Calculated properties

Task: estimate the HSE06@PBE result for a neutral missing Ge atom in monoclinic GeSiN₂O [No. 8] (supercell of 30 atoms).
Answer: computed largest spacing between adjacent energy levels near the Fermi level 2.595 eV, computed ε(lowest unoccupied) − ε(highest occupied) 0.788 eV, total magnetic moment per cell 4 Bohr magnetons and largest on-site spin moment 0.394 Bohr magnetons